First-principles data

* bare β-Si₃N₄ (0001) surface, Mo atom (in F4Mo; bonded to 4 F, and to N of the surface) of reacted MoF6 (split into F3Mo (on N) and 3 × F (on Si)), coverage 0.67 per nm²: r2SCAN+rVV10 (remark: the surface is metastable, as it has a lower form; other products may be lower) shortest Mo-F bond distance 1.82 Å, longest Mo–F bond 2.33 Å, adsorbate–surface Mo–N bond length 1.68 Å, height relative to the topmost heavy atom of the surface before adsorption 1.9 Å